Calculated properties

With DFT-r2SCAN, we obtain for BaB2O4 in Imma, no. 74 a hull distance of 35 meV per atom, a cohesive energy Ec of 6.55 eV/atom and a ρ of 4.74 g/cm³. As measured, BaB2O4 (β, R3c) has a density of 3.849 g/cm³.
With DFT-HSE06, we obtain for C15H13MnN2O4 in P-1, no. 2 a calculated Eg^dir of 3.15 eV and a calculated band gap including spin-orbit coupling of 3.12 eV.
With r2SCAN+rVV10, we obtain for C2H6AuO2PS2 in P-1, no. 2 an effective mass of electrons of 0.80 mₑ.
Calculations on Sc2PtCu2AuAl2 in P-4m2, no. 115 with DFT-r2SCAN yield a real part of the dielectric function at 633 nm of -7.9 and an ε2 at 633 nm of 12.
Calculations on Ni5GaSi in P4/mmm, no. 123 with DFT-r2SCAN yield a Fermi-level density of states of 0.71 per eV per atom.
Calculations on Ag2Sc2PaS6 in C2/m with DFT-HSE06 yield a calculated Eg^dir of 1.66 eV.
Calculations on KCuP2O6 in C2/c with r2SCAN shifted to the HSE06 gap yield a threshold energy for direct absorption of 1 per micrometer of 5.11 eV, a calculated optical absorption onset relative to Eg of 0.48 eV, a threshold energy for direct absorption of 10 per micrometer of 6.93 eV, a direct contribution to the absorption coefficient at 589 nm of 0.00 per μm and a photovoltaic efficiency limit of a 0.5 μm film from direct optical transitions of 0.0 %.
Calculations on Ca5Mg4Rh4 in I4/m with DFT-r2SCAN (remark: metallic, and in good metals electrons carry most of the heat) yield a Pugh's ductility index (B/G) of 2.19, a longitudinal acoustic velocity of 4.62 km/s, a transverse elastic wave velocity vt of 2.46 km/s, an average speed of sound of 2.75 km/s, a Debye temperature of 291 K and a κph,min of 0.67 W/m-K.